Simulation summary

Compound & Symmetry & System & Functional & Remark & Result \\
\hline
zinc-blende GaAs & F-43m & Si on As's site next to Si on Ga's site, charge 0, C3v symmetry, local vibrational mode: the highest of 4, shared by the defect's Si and Si & PBEsol at r2SCAN's lattice & - & harmonic vibrational frequency (64-site supercell, single k-point) 448 1/cm \\
polar orthorhombic (Pca21) ZrO2 with Sr on 3.12% of the cation sites and compensating vacancies on 1.56% of the O sites & - & (111) film at +2% biaxial strain, one quasi-random Zr31SrO63 cell & HSE06 on r2SCAN+rVV10 geometries & not checked against measurements & calculated energy gap (counting any defect levels) 5.07 eV \\
lead & Fm-3m & - & r²SCAN & not checked against measurements; the lattice has imaginary phonons at 295 K in one or more functionals & Fermi surface area (both spin channels included) 37.4 Å⁻²; average Fermi velocity 14.9 ×10⁵ m/s; electronic density of states at the Fermi energy, N(E_F) 0.495 states/(eV atom) \\
gaseous SiF(OMe) & - & name: fluoro(methoxo)silicon & ωB97M-V//ωB97X-D3(BJ) & - & ground-state multiplicity 1 \\
dissociative ionization of gaseous Y(OH)₃ to Y(OH)₂⁺ + OH + 2e⁻ by electron impact & - & - & B2GP-PLYP-D3(BJ)//ωB97X-D3(BJ) & not checked against measurements & thermodynamic threshold (T = 0 K) 10.96 eV \\
Ge in place of one Si atom 4.6 Å below the Si/Ti-terminated C54-TiSi2(131) surface & - & axes a < b < c & r2SCAN+rVV10 on rescaled rev-vdW-DF2 geometries & the same calculation in rev-vdW-DF2 missed its lab check on pure metals & ΔE_sub (Ge from Ge(s), Si to Si(s)) 0.26 eV \\
ordered PbZr₀.₅Ti₀.₅O₃ & R3m & tungsten substituting for lead, on the 3a site with 9 O neighbours at a mean 2.77 Å, in the growth that favours it most, with chemical potentials relative to the elements of -2.56 eV for W and 0 eV for Pb & r2SCAN with HSE06 band edges & not checked against measurements & energy of formation for net charge -2 with the electron chemical potential at the VBM 11.50 eV; energy of formation for net charge -3 with the electron chemical potential at the VBM 14.89 eV; energy of formation for net charge -4 with the electron chemical potential at the VBM 18.22 eV; defect formation energy at mid-gap 2.38 eV \\
CO adsorbed on amorphous SiO2 with 4.1 Si-CH3 per nm² & - & coverage 0.69 per nm², intact & HSE06-D3//r2SCAN+rVV10 & not checked against measurements; one small patch, and a learned potential made the glass & E_ads (negative for stable adsorption) -0.25 eV \\
splitting of SiI₃N(CH₃)₂* into N(CH₃)₂* and SiI₃* on the tetragonal MoSi₂(112) surface with silicon as the outermost layer & - & - & harmonic transition-state theory on rev-vdW-DF2 & this method missed its lab check on barriers; only an estimate, as no saddle converged; further bonds break past the saddle & log10 of the forward rate constant in s⁻¹ at 200 °C 7.7; log10 of the forward rate constant in s⁻¹ at 300 °C 8.8; log10 of the forward rate constant in s⁻¹ at 400 °C 9.6; log10(k_rev/s⁻¹) at 300 °C, per site at unit coverages -2.6; log₁₀ of the surface reaction probability per collision from the gas phase at 300 °C -0.7 \\
cyclo[CH₂CH₂CH₂CH₂CH₂](a) → cyclo[CH₂CH₂CH₂CH₂CH](a) + H(a) step on a NiSi₂(111) slab with Si termination & - & - & rev-vdW-DF2 & - & C-H bond length in the transition state (breaking bond) 1.51 Å; magnitude of the TS imaginary frequency with the slab atoms held fixed 1201 1/cm; net QTAIM charge on the adsorbate in the transition state -0.35 e; ZPE difference between transition state and initial state -0.15 eV \\
isolated Co⁰–Tl⁰ atom pair & - & lowest electronic state found, positive if the Tl end is positive & scalar-relativistic r2SCAN & - & permanent dipole moment (PDM) at R = 2.4 Å 0.70 D \\
isolated Ba⁰–Tl⁰ atom pair & - & lowest electronic state found, head-on collision, by centre-of-mass energy & scalar-relativistic Hartree-Fock & not checked against measurements; lacks spin-orbit coupling, which matters here & apsis of the collision at 1 eV 2.642 Å; apsis of the collision at 3 eV 2.388 Å; apsis of the collision at 10 eV 2.033 Å; apsis of the collision at 30 eV 1.687 Å; apsis of the collision at 100 eV 1.335 Å \\